Simulation summary

An In atom (neighbours O at 2.05, 2.08, 2.12, 2.18 and 2.21 Å; nearest metal In at 3.03 Å; 2.67 Å from the defect) at interstitial H (charge +1; as a hydroxyl; nearest metals In at 2.6 Å, In at 2.7 Å, In at 2.7 Å, Zn at 2.9 Å and Ga at 2.9 Å) in amorphous 5:1:6 indium-gallium-zinc oxide was studied in r²SCAN (remark: not checked against measurements; a learned potential made the glass; includes a lasting rearrangement of the glass; without the cell's charged background, about 0.2 eV higher per unit of positive charge; with the core hole its sign may differ), where its initial-state In 1s core-level binding energy shift relative to the In average in the defect-free film equals -0.14 eV and its In 1s BE shift (initial state only, same atom, defective minus pristine) equals 0.42 eV. An In atom (bonded to 5 O and 2 H; to 6 O without the defect; 2.31 Å from the defect) at an O vacancy holding two H (charge 0; as two H on metals; the missing O was bonded to 2 In and 2 Ga; nearest metals Ga at 1.8 Å, In at 2.3 Å, Ga at 2.5 Å, In at 2.6 Å and Ga at 3.5 Å) in amorphous In-Ga oxide (In:Ga = 3:1) was studied in r²SCAN (remark: not checked against measurements; a learned potential made the glass; with the core hole its sign may differ), where its initial-state In 1s core-level binding energy shift relative to the In average in the defect-free film equals 0.16 eV and its In 1s BE shift (initial state only, same atom, defective minus pristine) equals 0.39 eV. Within r²SCAN, an In atom (bonded to 6 O; 2.78 Å from the defect) at an O vacancy (charge +2; the missing O was bonded to 1 In, 1 Ga and 2 Zn; nearest metals Ga at 1.9 Å, Zn at 2.3 Å, Zn at 2.3 Å, In at 2.8 Å and Zn at 3.4 Å) in amorphous 1:3:2 indium-gallium-zinc oxide (remark: not checked against measurements; a learned potential made the glass; without the cell's charged background, about 0.2 eV higher per unit of positive charge; with the core hole its sign may differ) is found to have an initial-state In 1s core-level binding energy shift relative to the In average in the defect-free film of -0.19 eV and an In 1s BE shift (initial state only, same atom, defective minus pristine) of -0.34 eV. An In atom (bonded to 6 O; 3.58 Å from the defect) at an O vacancy (charge +2; the missing O was bonded to 4 In; nearest metals In at 1.8 Å, In at 2.4 Å, In at 2.9 Å, In at 3.0 Å and Zn at 3.2 Å) in amorphous In-Zn mixed oxide with a molar In-to-Zn ratio of 5:1 was studied in r²SCAN (remark: not checked against measurements; a learned potential made the glass; without the cell's charged background, about 0.2 eV higher per unit of positive charge; with the core hole its sign may differ), where its initial-state In 1s core-level binding energy shift relative to the In average in the defect-free film equals 0.06 eV and its In 1s BE shift (initial state only, same atom, defective minus pristine) equals -0.15 eV. Within r²SCAN, an In atom (bonded to 5 O; 3.00 Å from the defect) at an O vacancy holding two H (charge +2; as one H on metal and a hydroxyl; the missing O was bonded to 2 In and 1 Ga; nearest metals Ga at 1.8 Å, In at 2.3 Å, In at 2.9 Å, In at 3.7 Å and Ga at 3.7 Å) in amorphous In-Ga mixed oxide with a molar In-to-Ga ratio of 1:1 (remark: not checked against measurements; a learned potential made the glass; without the cell's charged background, about 0.2 eV higher per unit of positive charge; with the core hole its sign may differ) is found to have an initial-state In 1s core-level binding energy shift relative to the In average in the defect-free film of 0.17 eV and an In 1s BE shift (initial state only, same atom, defective minus pristine) of 0.20 eV. Within r²SCAN, an In atom (bonded to 6 O; 3.56 Å from the defect) at interstitial H (charge +1; as a hydroxyl; nearest metals In at 2.4 Å, In at 2.6 Å, Ga at 3.0 Å, In at 3.1 Å and In at 3.3 Å) in amorphous 3:2:1 indium-gallium-zinc oxide (remark: not checked against measurements; a learned potential made the glass; without the cell's charged background, about 0.2 eV higher per unit of positive charge; with the core hole its sign may differ) is found to have an initial-state In 1s core-level binding energy shift relative to the In average in the defect-free film of -0.58 eV and an In 1s BE shift (initial state only, same atom, defective minus pristine) of 0.04 eV. An In atom (bonded to 5 O; 3.65 Å from the defect) at an O vacancy holding one H (charge -1; as H on metal; the missing O was bonded to 3 In; nearest metals In at 1.8 Å, In at 2.2 Å, In at 2.2 Å, In at 2.9 Å and In at 3.6 Å) in amorphous 10:1:1 indium-gallium-zinc oxide was studied in r²SCAN (remark: not checked against measurements; a learned potential made the glass; it may ionize in a larger cell; metals trap two of the electrons, and in HSE06 such forms are almost never as stable as charge +1; without the cell's charged background, about 0.2 eV higher per unit of positive charge; with the core hole its sign may differ), where its initial-state In 1s core-level binding energy shift relative to the In average in the defect-free film equals 0.07 eV and its In 1s BE shift (initial state only, same atom, defective minus pristine) equals -0.05 eV. Within r²SCAN, an In atom (neighbours O at 2.03, 2.04, 2.08, 2.25 and 2.27 Å; nearest metal In at 3.14 Å; 2.27 Å from the defect) at an O vacancy (charge +2; the missing O was bonded to 4 In; nearest metals In at 2.3 Å, In at 2.3 Å, In at 2.5 Å, In at 2.7 Å and Ga at 3.8 Å) in amorphous In-Ga mixed oxide with a molar In-to-Ga ratio of 2:1 (remark: not checked against measurements; a learned potential made the glass; without the cell's charged background, about 0.2 eV higher per unit of positive charge; with the core hole its sign may differ) is found to have an initial-state In 1s core-level binding energy shift relative to the In average in the defect-free film of 0.33 eV and an In 1s BE shift (initial state only, same atom, defective minus pristine) of 0.68 eV.